Calculated properties

formula; symmetry; case; functional; remark; result; experimental value
wurtzite gallium nitride; -; Hf_Ga center, 1-in-18 replacement; hybrid DFT (HSE06); -; "calculated maximum gap around the Fermi energy 2.989 eV; calculated gap between the highest occupied and lowest unoccupied levels 0.000 eV"; undoped GaN (P63mc): band gap 3.39 eV (bulk)
YGe2NbO6; Amm2; -; DFT (r2SCAN); -; CBM effective mass 0.68 m₀; -
(11-20)-oriented Ti4SnPN2 surface; P-6m2; film thickness 7.8 Å; hybrid DFT (HSE06); doubtful: it includes the strain energy of another functional's geometry; surface formation energy 1.74 J/m^2; -
Sc2GaAl3N6; P3m1; -; DFT-LDA; -; "calculated maximum gap around the Fermi energy 0.971 eV; calculated gap between the highest occupied and lowest unoccupied levels 0.971 eV"; -
Y2Pt4InGa3; P-4m2; V_Pt⁰ center (site 3 of 3), supercell size: 30 atoms; r²SCAN+SOC; -; N(E) within ~0.4 eV of EF 0.452 states/eV per atom; -
CrPd6Ru2; Immm; -; DFT (PBEsol); doubtful; "volumetric mass density 11.76 g/cm^3; average nearest-neighbour interatomic distance 2.665 Å; cell length a 3.834 Å; b lattice parameter 8.103 Å; cell length c 8.112 Å; Ru–neighbour distance averaged over the 12 closest atoms 2.704 Å"; -
Cu2MoCl6; R3; freestanding sheet, number of layers: 2; HSE06+D3(BJ); -; magnetic moment per atom 0.22 μ_B/atom; -
(100)-oriented BaLaSi2 surface; Cmcm; film thickness 9.1 Å; DFT (PBEsol); -; N(E) within ~0.2 eV of EF 0.794 states/eV per atom; -
(010)-oriented RbKN4 surface; C2/m; film thickness 8.9 Å; hybrid DFT (HSE06); -; calculated band gap 0.00 eV; -
Ga4AlN3P2; C2; In_Ga center (4-fold site), 1-in-12 replacement; PET-OMat-S (machine-learned potential); -; ΔE_sub 0.97 eV; -
Heusler TaCo2Al; -; W_Ta center, 1-in-8 replacement; PBEsol+DMFT; -; "long-time d-shell moment in the paramagnet (maximum over sites) 0.559 μ_B; instantaneous d-shell moment (maximum over sites) 1.473 μ_B"; -
La6SbAs5; C2/m; -; DFT (r2SCAN); -; calculated band gap 0.00 eV; -
HfZr2TiN4; P3m1; (11-20) surface, 6.2 Å film; hybrid DFT (HSE06); doubtful: it includes the strain energy of another functional's geometry; surface formation energy 2.44 J/m^2; -
(100)-oriented Zn3SSeTe surface; Imm2; film thickness 6.1 Å; DFT (r2SCAN); -; surface formation energy 0.41 J/m^2; -
CeH2P2O6; P-3m1; freestanding sheet, number of layers: 2; DFT-LDA; -; electron affinity (EA) 5.51 eV; -
Zr2InAl; I-4m2; (100) surface, 8.3 Å film; hybrid DFT (HSE06); -; calculated band gap 0.00 eV; -